Simulation summary

At the r2SCAN level, Sc8BiSb5 (I-4) shows a per-atom electron population of the occupied Sb(5s) states of 1.6, a normalized first moment of the occupied Sb 5s projected density of states about E_F of -10.06 eV, a per-atom electron population of the occupied Sb(5p) states of 4.0 and a normalized first moment of the occupied Sb 5p projected density of states about E_F of -3.29 eV.

At the r2SCAN+rVV10 level, Ge2S3 (Pnma) shows a bulk modulus B of 30 GPa.

According to r2SCAN, LaRuGe2Si (I4mm) has a rigidity modulus of 56.7 GPa, a tensile modulus of 145 GPa, a lateral contraction ratio ν of 0.28, a theoretical density of 7.10 g/cm3, a hydrostatic bulk modulus of 108 GPa and a universal anisotropy index A^U of 0.03.

According to r2SCAN, the 119Sn Mössbauer spectrum of GdZnSn2 (P4/nmm) has an average isomer shift relative to CaSnO3 or SnO2 of 2.13 mm/s.

At the r2SCAN level, YRhInAl4 (P4/mmm) shows a shortest Rh–Al distance of 2.54 Å, a shortest In–Al distance of 3.07 Å and a shortest Y–Al distance of 3.07 Å.

At the HSE06 level, NaTbSiS4 (P21/m) (remark: 4f levels left out) shows a computed energy gap of 3.34 eV.

According to r2SCAN + spin-orbit coupling, RbLaHgTe3 (Cmcm) has a valence-band spin splitting of 0.00 meV, an α (VB spin splitting) of 0.00 eV Å, a CB spin splitting of 0.00 meV and a k-linear conduction-band spin-splitting coefficient of 0.00 eV Å.

At the r2SCAN+rVV10 level, YZrTe3 (C2/m) shows a 450 nm reflectance of 35 %, a 550 nm reflectance of 35 %, a 633 nm reflectance of 36 % and a 650 nm reflectance of 35 %.